{"formula": "NiAuAgIn", "sg": "I-4m2", "xc": "HSE06", "remark": "doubtful: differences from other cells or methods may come from unequal k-meshes, smearings or other settings", "lowest ω_opt(Γ) (< 0 if imaginary) [cm-1]": 102.1}
{"formula": "Al2BP3", "sg": "#156", "xc": "HSE06", "calculated minimum direct energy gap [eV]": 2.122}
{"formula": "Be2SSe", "sg": "P-4m2", "case": "-1% biaxial strain in the (100) plane", "xc": "r²SCAN", "remark": "without LO-TO splitting", "highest phonon wavenumber at q = 0 (without LO–TO splitting) [cm-1]": 639}
{"formula": "Cu2HgSe4Si", "sg": "#121", "xc": "HSE06", "calculated minimum direct energy gap [eV]": 0.935}